Crystal	Space group	System	Method	Remark	Result
monoclinic Zn₂Sn₂Sb₃As	C2	-	the study of doping limits (r²SCAN+rVV10, against HSE06's band edges)	-	n-type dopability limit below the conduction-band minimum (CBM) -0.09 eV; p-type Fermi-level pinning energy above the valence-band maximum -0.42 eV; lesser of the p-type doping limit above E_V and the n-type doping limit below E_C -0.42 eV
zinc-blende YN	-	(331)-oriented surface	r²SCAN	may be polar	surface energy per unit area 1.69 J m⁻²
triclinic SrCaSmBiO₆	P1̄	-	HSE	4f levels left out	calculated E_g^dir 3.87 eV
Mg2Pt3In	P4/mmm	-	r²SCAN+rVV10	-	cell volume per atom 16.0 Å³/atom